{"compound": "AuIn₂Sn₂Sb", "space_group": "R-3m", "method": "HSE06 hybrid DFT", "remark": "doubtful: it includes the strain energy of another functional's geometry", "formation enthalpy [eV per atom]": 0.0}
{"compound": "Ni₅Cu", "space_group": "P4/mmm", "method": "SevenNet-0 (machine-learned potential)", "formation enthalpy [eV per atom]": 0.0}